{"formula": "SrNbB4", "sg": "P6/mmm", "xc": "PBEsol", "lowest optical phonon frequency at Γ (imaginary shown as negative) [cm^-1]": 149.3}
{"formula": "PbGe₂SSe₂", "sg": "Imm2", "xc": "r²SCAN", "strong-absorption onset (α = 10 μm⁻¹) [eV]": 1.450, "reflectance at 589 nm [%]": 48.58, "optical constant n at 589 nm": 4.724, "extinction coefficient k at 589 nm": 1.996, "optical constant n at 193 nm": 1.129, "extinction coefficient k at 193 nm": 1.976}
{"formula": "Nb₅W₄Co", "sg": "P4/mmm", "xc": "r²SCAN", "remark": "not the ground state; doubtful", "K0 [GPa]": 235}
{"formula": "Ti₃WRu₃Co", "sg": "P4mm", "xc": "LDA", "magnetic moment per atom [μB per atom]": 0.2}
{"formula": "EuMnAlIn₂", "sg": "P4/mmm", "xc": "PBEsol", "density [g/cm³]": 6.808, "average nearest-neighbor distance [angstrom]": 2.593, "unit-cell parameter a [angstrom]": 4.935, "length of lattice vector c [angstrom]": 4.642, "average nearest-neighbor distance at the 12-coordinate Eu site [angstrom]": 3.422}
{"formula": "AgBC₄N₄", "sg": "P4̄3m", "xc": "evGW0@r²SCAN", "calculated energy band gap [eV]": 7.9}
{"formula": "W₃Au", "sg": "Pm3̄n", "case": "-0.8% uniaxial strain along [111]", "xc": "HISS", "average volume per atom [Å³/atom]": 16}
{"formula": "LaZnSi", "sg": "P6̄m2", "xc": "LDA", "K0 [GPa]": 85}